crystal  space group  functional  remark  lowest ω_opt(Γ) (< 0 if imaginary) [cm⁻¹]
Fe4Co3  R-3m, no. 166  GGA-PBEsol  -  179.7
SrCu2SiS4  I-42m  GGA-PBEsol  -  60.70
WFe5Al4  P4/mmm, no. 123  EAM (force field)  -  57.80
SrLaAgSTe2  Cmcm  GGA-PBEsol  -  48.33
Cs5HF4  I4/m, no. 87  PET-MAD-S 1.6 (machine-learned potential)  -  52.55
VWAsP  Pmn21, no. 31  SevenNet-0 (machine-learned potential)  -  64.11
YInSe3  R3m, no. 160  rVV10  -  29.42
RhTaO4  P2/c  GGA-PBEsol  -  102.8
Hf2ZrS4Se2  C2, no. 5  PET-MAD-S 1.6+D3(BJ) (machine-learned potential)  -  61.11
MnCoTe2  P-4m2, no. 115  rVV10  doubtful  57.70
Pt2PdNi4  R3m, no. 160  EAM (force field)  -  41.29
V11Co  Immm  MEAM (force field)  -  112.7
HfCu2Si2  I4/mmm, no. 139  GGA-PBEsol  -  136.9
Ni3Cu2Al3  P-1  PET-OMat-S (machine-learned potential)  -  92.75
V3Ru2  P4/mmm, no. 123  GGA-PBEsol  -  63.18
CuInS2  Pna21, no. 33  PET-OMat-S (machine-learned potential)  -  50.28